Computed values

crystal & functional & energy relative to the P3m1 structure [meV/atom] \\
\hline
zinc-blende SiC & non-SCC DFTB (tight binding) & -4.61 \\